Computed values

Within B3LYP-D4/C-PCM with no outer waters, the [Zr(C6H5O3)(OH)(H2O)4]²⁺ complex in water (pentagonal bipyramidal, singlet, ligand bound by 1 carbonyl O and 1 phenolic O; ligand, in any protonation state: maltolate) is found to have a bond length from Zr to the phenolic O of the ligand of 2.101 Å, a Zr–ligand carbonyl O bond length of 2.185 Å, a Zr–O(hydroxide) bond distance of 1.925 Å, a shortest Zr–O(water) distance of 2.254 Å and a greatest zirconium–oxygen bond length to an aqua ligand of 2.314 Å.